Calculated properties

HSEsol+SOC predicts that the (001) face of AgNbHf (space group P4/nmm, No. 129) (9.6 Å thick film) (remark: doubtful: it includes the strain energy of another functional's geometry) has a surface energy per unit area of 3.5 J m⁻².
DFT-LDA gives the (10-10) face of InPd4Sc2Y (space group R-3m, No. 166) (5.4 Å thick film) (remark: doubtful: it includes the strain energy of another functional's geometry) a surface energy per unit area of 1.5 J m⁻².
PET-OMat-S (machine-learned potential) gives the (001) surface of ZrTiO4 (space group P21) (10.2 Å film) a surface energy per unit area of 2.2 J m⁻².
hybrid DFT (HSE06) gives the (10-10) face of ReO3 (space group P6/mmm, No. 191) (9.3 Å thick film) (remark: doubtful: it includes the strain energy of another functional's geometry) a surface energy per unit area of 1.2 J m⁻².